Calculated properties

face-centered cubic Ni; revTPSS (remark: doubtful: the cell isn't fully relaxed); magnetic moment per atom: 0.65 Bohr magnetons per atom; vs measured: saturation moment per atom 0.61 μB (fcc, 0 K)
NiTiCl6 [R3], sheet, 1 layer; DFT (PBEsol); magnetic moment per atom: 0.25 Bohr magnetons per atom
NiFe [R-3m, rhombohedral], (11-20) face, 6.3 Å thick film; r2SCAN meta-GGA; magnetic moment per atom: 1.88 Bohr magnetons per atom
FeCoPt2 [Pmmm, orthorhombic]; DFT (PBEsol); magnetic moment per atom: 1.37 Bohr magnetons per atom